crystal & case & functional & remark & C_Q (e²qQ/h) of ²H [MHz] & asymmetry parameter η of the electric field gradient tensor \\
\hline
a-InGaZnO (In:Ga:Zn = 4:1:1) & H atom (of a hydroxyl; nearest O at 1.025 and 1.49 Å; its O has Zn at 1.99 Å (which has 5 O), Ga at 2.07 Å (5 O), In at 2.24 Å (6 O)) at interstitial H (charge +1; as a hydroxyl; nearest metals Zn at 2.3 Å, In at 2.6 Å, Ga at 2.7 Å, In at 2.7 Å and In at 2.9 Å) & DFT (r2SCAN) & such values missed their lab check, which had only other elements; a learned potential made the glass; includes a lasting rearrangement of the glass & 0.138 & 0.06 \\
amorphous InGaZnO4 & H atom (of a hydroxyl; nearest O at 0.974 and 2.08 Å; its O has Ga at 1.91 Å (which has 4 O), In at 2.21 Å (6 O)) at interstitial H (charge -1; as a hydroxyl; nearest metals Ga at 2.5 Å, Ga at 2.7 Å, In at 2.7 Å, Zn at 2.7 Å and Ga at 2.8 Å) & HSE06 on r2SCAN geometries & such values missed their lab check, which had only other elements; a learned potential made the glass; it may ionize in a larger cell; metals trap two of the electrons, and in HSE06 such forms are almost never as stable as charge +1; includes a lasting rearrangement of the glass & 0.267 & 0.08 \\
amorphous In-Ga-Zn oxide (In:Ga:Zn = 2:1:2) & H atom (neighbours In at 1.74 Å (which has 4 O); nearest O at 2.67 and 2.82 Å) at an O vacancy holding one H (charge -1; as H on metal; the missing O was bonded to 3 In; nearest metals In at 2.1 Å, In at 2.1 Å, In at 2.2 Å, Ga at 3.3 Å and In at 3.3 Å) & HSE06 on r2SCAN geometries & such values missed their lab check, which had only other elements; a learned potential made the glass; metals trap two of the electrons, and in HSE06 such forms are almost never as stable as charge +1 & 0.061 & 0.06 \\
amorphous In-Ga-Zn oxide (In:Ga:Zn = 1:1:4) & H atom (neighbours In at 1.80 Å (which has 4 O), In at 2.05 Å (5 O); nearest O at 2.53 and 2.84 Å) at interstitial H (charge -1; as H on metal; nearest metals In at 1.8 Å, In at 2.0 Å, Zn at 3.0 Å, Zn at 3.0 Å and Zn at 3.2 Å) & LAK on r2SCAN geometries & such values missed their lab check, which had only other elements; a learned potential made the glass; usually not the lowest form at this charge; includes a lasting rearrangement of the glass & 0.074 & 0.05 \\
amorphous In-Ga-Zn oxide (In:Ga:Zn = 1:3:2) & H atom (neighbours Ga at 1.72 Å (which has 3 O), Zn at 1.77 Å (3 O); nearest O at 2.84 and 2.98 Å) at an O vacancy holding one H (charge +1; as H on metal; the missing O was bonded to 2 Ga and 1 Zn; nearest metals Ga at 1.9 Å, Zn at 1.9 Å, Ga at 2.4 Å, Ga at 3.7 Å and Zn at 3.9 Å) & LAK on r2SCAN geometries & such values missed their lab check, which had only other elements; a learned potential made the glass & 0.064 & 0.33 \\
amorphous In-Zn-O with In:Zn = 1:1 & H atom (of a hydroxyl; nearest O at 1.017 and 1.50 Å; its O has Zn at 1.96 Å (which has 4 O), Zn at 2.03 Å (5 O), Zn at 2.07 Å (5 O)) at interstitial H (charge +1; as a hydroxyl; nearest metals Zn at 2.2 Å, Zn at 2.4 Å, Zn at 2.5 Å, In at 2.6 Å and In at 2.7 Å) & LAK on r2SCAN geometries & such values missed their lab check, which had only other elements; a learned potential made the glass; includes a lasting rearrangement of the glass & 0.145 & 0.06 \\
amorphous In-Ga-O with In:Ga = 1:1 & H atom (neighbours Ga at 1.64 Å (which has 4 O), In at 2.09 Å (5 O); nearest O at 2.48 and 2.54 Å) at an O vacancy holding one H (charge -1; as H on metal; the missing O was bonded to 1 In and 2 Ga; nearest metals In at 1.5 Å, Ga at 1.7 Å, Ga at 2.7 Å, Ga at 3.5 Å and In at 3.7 Å) & LAK on r2SCAN geometries & such values missed their lab check, which had only other elements; a learned potential made the glass; metals trap two of the electrons, and in HSE06 such forms are almost never as stable as charge +1 & 0.071 & 0.17 \\
amorphous In-Ga oxide (In:Ga = 2:1) & H atom (neighbours In at 1.81 Å (which has 6 O), In at 2.20 Å (5 O); nearest O at 2.55 and 2.55 Å) at interstitial H (charge -1; as H on metal; nearest metals In at 1.8 Å, In at 2.2 Å, In at 2.5 Å, In at 3.0 Å and In at 3.2 Å) & HSE06 on r2SCAN geometries & such values missed their lab check, which had only other elements; a learned potential made the glass; usually not the lowest form at this charge; includes a lasting rearrangement of the glass & 0.047 & 0.42 \\